{"formula": "Na4Ag3BaF12", "sg": "Im-3, no. 204", "xc": "DFT-r2SCAN", "field gradient Vzz (Na) [×10²¹ V/m²]": 0.129, "field gradient's asymmetry (Na)": 0.00, "quadrupole coupling size (Na) [MHz]": 0.323, "highest NQR line (Na) [MHz]": 0.162, "field gradient Vzz (Ag) [×10²¹ V/m²]": 5.92, "field gradient's asymmetry (Ag)": 0.83}